Calculated properties

Calculations on an O atom (bonded to 2 Ga and 1 Zn at 1.83 to 1.99 Å) (the higher in coupling of 2 such) in amorphous InGaZnO4 with a low mass density of 4.75 g cm⁻³ (quenched, defect-free, sample ID 1) with r²SCAN (remark: such values missed their lab check; a learned potential made the glass) yield a quadrupole coupling C_Q of ¹⁷O of 4.86 MHz and a field-gradient asymmetry η of 0.36.

With r²SCAN+rVV10, we obtain for the reaction O-SiPh(OMe)2* + H2O → O-Si(OH)(OMe)2* + C6H6 (co-reactant's ligand exchange; following O-H* + SiPh(OMe)3 → O-SiPh(OMe)2* + MeOH; the grafted Si is bonded to one O of the surface) on α-cristobalite SiO2(101) with 4.9 Q3 silanols (single Si-OH) per nm² (A = 1.63 nm² per surface cell) a H-C distance at the transition state (a bond that the reaction forms) of 1.29 Å, a Si-O distance at the transition state (a bond that the reaction forms) of 1.85 Å, a O-H distance at the transition state (a bond that the reaction breaks) of 1.32 Å, a Si-C distance at the transition state (a bond that the reaction breaks) of 2.08 Å and a lower bound on the transition state's imaginary frequency of 914 cm-1.